DFT results

Within DFT-r2SCAN, Hf$_{4}$CuZn$_{3}$ intermetallic (P4/mmm) is found to have a unit cell dimension a of 3.254 angstrom and a c-axis lattice parameter of 13.16 angstrom.